clean (111) surface of iridium, O atom (bonded to C and Ir; one of 3 alike) of intact adsorbed Ir(acac)3, coverage 0.63 per nm² by RPBE ΔSCF on r²SCAN+rVV10 geometries (remark: not checked against measurements; a charge-transfer final state, so the main line may lie higher) -> core-level O 1s binding-energy shift (relative to O bonded to C and Ir in gaseous Ir(acac)3, after adding the adsorbate-free surface's work function) 0.36 eV
ordered Hf0.5Zr0.5O2 (Pc), H_i-W_Hf pair, polar orthorhombic phase, Hf and Zr in alternate (001) planes, charge +1, spin 1, about C1 symmetry, nucleus: Zr with 7 O at 2.03 to 2.27 Å, 3.37 Å from the atom with the most spin by HSE06 (remark: hardly checked against measurements for such a metal; the isotropic part is numerically unsure by about 3 MHz; the isotropic part lacks core polarization) -> isotropic component of the ⁹¹Zr hyperfine tensor -7.60 MHz
a-In–Ga–Zn–O with cation ratio In:Ga:Zn = 2:1:3, O atom (of a hydroxyl; neighbours Zn at 2.06 Å (which has 4 O), In at 2.28 Å (5 O), In at 2.38 Å (5 O); H at 0.981 Å; 0.98 Å from the defect) at interstitial H (charge +1; as a hydroxyl; nearest metals Zn at 2.4 Å, In at 2.7 Å, In at 2.7 Å, Zn at 2.9 Å and Zn at 3.0 Å), 1 eV broadening, energy scale calibrated to ZnO's measured peak by LAK with a full core hole on r²SCAN geometries (remark: not checked against measurements; a learned potential made the glass) -> O K-edge absorption intensity at the top of peak 1 of 2 (as a cross section) 1.17 Mb, oxygen K-edge photoabsorption cross section at peak 2 of 2 1.19 Mb
polar orthorhombic (Pca21) ZrO2 with Sc on 12.5% of the cation sites and Mo on 6.25% of the cation sites, stress-free, one quasi-random Zr26Sc4Mo2O64 cell by PBEsol (remark: not checked against measurements) -> calculated energy gap (counting any defect levels) 1.82 eV
hydroxylated α-Al2O3(0001), with 5.1 terminal OH and 5.1 bridging OH per nm², O atom (bonded to H and C, and to Al of the surface; donating an H bond to O) of intact adsorbed MeOH, coverage 0.73 per nm² by r²SCAN ΔSCF on r²SCAN+rVV10 geometries (remark: a bond of the surface opens) -> O 1s BE (vs. E_vac of the adsorbate-free surface, one-point calibration to experiment) 540.14 eV, O 1s relative binding energy (substrate line set to zero) 3.62 eV, initial-state contribution to the substrate-referenced oxygen 1s binding-energy shift 2.78 eV, final-state term of ΔE_B(O 1s) relative to the substrate peak 0.84 eV
Be at the coincidence interface of Cu(111) with N-terminated TiN(111), substituting on the most compressed Cu site, one solute atom per 0.66 nm², matched at 4:3 surface cells, rotated by 30°, TiN strained by -2.4% and -2.4% by r2SCAN (remark: not checked against measurements; an idealized interface, with no sites tried inside the TiN) -> ΔE_seg (bulk Cu substitutional reference, negative = exothermic segregation) -0.61 eV
bilayer of GaSe-type GaInS2 (S-In-Ga-S from the bottom) on SnS2 in AbC AbbA stacking, sites lettered from the bottom, anions in capitals, strained to a common lattice by HSE06-D3(BJ) on r²SCAN+rVV10 geometries (remark: not checked against measurements) -> electrostatic potential jump from the vacuum below to the vacuum above 453.6 mV
Mo3Al (Pm-3n), vacancy-assisted W migration, on Mo's site, paired with a vacancy of Mo by r2SCAN (remark: this method missed its lab check) -> diffusion activation energy at constant vacancy concentration 3.53 eV
trifluoroacetylacetone (enol) adsorbed on Si(111), with one H on each top Si atom, coverage 0.87 per nm², intact by r²SCAN+rVV10 (remark: at best metastable, as a reacted form is lower in r2SCAN+rVV10) -> slab deformation energy 0.00 eV, E(adsorbate in adsorbed geometry) − E(relaxed free adsorbate) 0.01 eV, adsorbate-slab interaction energy, excluding deformation energies -0.35 eV, nonlocal vdW term of the adsorption energy -0.28 eV
amorphous gallium-zinc oxide (1:2 Ga:Zn), Ga atom (neighbours O at 1.83, 1.84, 1.89 and 1.91 Å; nearest metal Zn at 3.09 Å; 4.34 Å from the defect) at an O vacancy with one H 2.1 Å away (charge 0; as H on metal; the missing O was bonded to 1 Ga and 3 Zn; the metals nearest to the vacant site are Ga at 1.7 Å, Zn at 2.1 Å, Zn at 2.4 Å, Zn at 2.4 Å and Zn at 3.3 Å) by r2SCAN (remark: not checked against measurements; a learned potential made the glass; it may ionize in a larger cell; this method's Ga and In couplings were 30 to 70% too small in two measured radicals; the isotropic part lacks core polarization; this form is never the stable one in HSE06) -> A_iso(⁶⁹Ga) 130 MHz, gallium-69 principal hyperfine value of least magnitude 127 MHz, ⁶⁹Ga HFC tensor principal value of intermediate magnitude 127 MHz, largest-magnitude principal value of the ⁶⁹Ga hyperfine tensor 137 MHz
amorphous silicon nitride with excess silicon and 13 at.% incorporated H (SiN:H, simulated as Si52N56H16), reaction Si-Si + NH3 → Si-NH2 + H-Si of one molecule with one Si-Si bond, at one 2.37 Å bond picked as typical, with the attacked Si bonded to 2 N and 2 Si, and the leaving Si to 1 H, 2 N and 1 Si at angles of 100°, 114° and 119° to the bond, with the molecule beside it, before it reacts by r²SCAN+rVV10 (remark: the glass is a bond-switching model) -> net charge on the attacked Si by Bader partitioning 1.54 e, net Bader charge on the departing Si 2.07 e, Bader charge q of the N from the incoming molecule -1.22 e, net Bader charge on the transferring H 0.41 e
the product complex of the gas-phase silylation NiCp(NO) + SiH4 → Ni(SiH3)(NO) + CpH, singlet by PW6B95-D3(BJ)//ωB97X-D3(BJ) (remark: not checked against measurements; spin-contaminated) -> enthalpy at 298 K with respect to the infinitely separated reactants 78.1 kJ mol⁻¹
wurtzite AlN (P63mc), C on N's site next to O on N's site, charge -1, spin 1/2, about Cs symmetry, nucleus: C with 4 Al at 1.89 to 1.90 Å, part of the defect, 3.57 Å from the atom with the most spin by r²SCAN on HSE06 geometries (remark: this charge is never the stable one; rough, as it's sensitive to the k-mesh; in a test radical the isotropic part was over 25% off the all-electron value) -> carbon-13 contact hyperfine coupling 5.48 MHz, b(¹³C) (where A∥ = a + 2b) 0.55 MHz
a-HfO2 (6.7 F/nm²), C atom (bonded to 2 O) of intact adsorbed CO2, coverage 0.84 per nm² by r²SCAN ΔSCF on r²SCAN+rVV10 geometries (remark: not checked against measurements; one small patch, and a learned potential made the glass; the surface is metastable, as it has a lower form; a bond of the surface opens) -> ΔBE_initial(C 1s) vs. C bonded to 2 O in CO2(g) 1.44 eV
one niobium atom on free-standing monolayer 1H-WSe2 with oxygen in place of one selenium of the upper face by rev-vdW-DF2 on r²SCAN+rVV10 geometries (remark: the same calculation in r2SCAN+rVV10 missed its lab check; the highest hop lies on one face, not in the crossing) -> E_TS − E_free atom for penetration through the sheet -1.82 eV, energy at the top of the pass-through path measured from the adatom state on the pristine monolayer 0.16 eV
the aqueous cleavage of the Si-O bond of Si(OH)3-OGe(OH)3 (a cluster model of SiGe's oxide) by HO2⁻ (keeping its O-O bond), 3 further explicit waters, etchant at 1 mol/L, associative path by ωB97M-V/C-PCM//B3LYP-D4 (remark: this method missed its lab check) -> Gibbs free energy of association of the separated reactants into the reactant complex at 25 °C -26.5 kJ mol⁻¹, relative Gibbs energy of TS1 (Si-O formation, 25 °C, separated reactants taken as zero) 2.1 kJ mol⁻¹, free energy ΔG of the reaction intermediate referenced to infinitely separated reactants (adduct, 25 °C) -6.3 kJ mol⁻¹, Gibbs free energy of TS2 (Si–O bond cleavage) relative to the separated reactants at 25 °C 27.6 kJ mol⁻¹, Gibbs energy ΔG of the post-reactive complex relative to the reactants at infinite separation (25 °C) -12.5 kJ mol⁻¹